Simulation summary

[DFT-HSE06] sapphire (alumina), defect pair of substitutional N on the O site and substitutional C on the O site, charge +1, spin 1, about C1 symmetry, nucleus: Al with 5 O at 1.85 to 2.02 Å and 1 N at 2.05 Å, 2.71 Å from the atom with the most spin (remark: the ground state is unsure): ²⁷Al nuclear quadrupole coupling constant (NQCC) = 4.33 MHz, asymmetry parameter of the electric-field-gradient (EFG) tensor = 0.50, local spin population from Voronoi analysis = 0.024 electrons, s-projected spin magnetization within the atom's PAW sphere = 0.006 electrons, local p-channel spin population (PAW-sphere projection) = 0.008 electrons, d-projected spin magnetization within the atom's PAW sphere = 0.005 electrons
[r2SCAN on HSE06 geometries] wurtzite AlN [P63mc], interstitial N, charge +2, spin 1/2, about C1 symmetry, nucleus: Al with 4 N at 1.82 to 1.93 Å, 1.93 Å from the atom with the most spin: ²⁷Al nuclear quadrupole coupling constant (NQCC) = 19.8 MHz, local spin population from Voronoi analysis = 0.009 electrons